r2SCAN+rVV10 predicts that tBuOH adsorbed on hydroxylated monoclinic HfO2(-111), with 2.3 terminal OH and 2.3 bridging OH per nm² (coverage 0.76 per nm², intact) has a shortest bond length between an O atom of the adsorbate and an Hf atom of the surface of 2.32 Å, a shortest O-H···O hydrogen bond length, from the adsorbate's H to the acceptor of 1.62 Å, a maximum adsorption-induced O–H bond length change of 0.040 Å, a maximum adsorption-induced C–O bond length change of 0.021 Å and a largest-magnitude change in C-C bond length on adsorption (signed) of -0.013 Å.